With BLYP, we obtain for V₂Sn (I4/mmm) ((001) plane strained biaxially by +4.5%, remaining dimensions unchanged) a density of electronic states g(E) within roughly 0.2 eV on either side of the Fermi level of 0.713 states/eV per atom and an average v_F of 2.909 10⁵ m/s.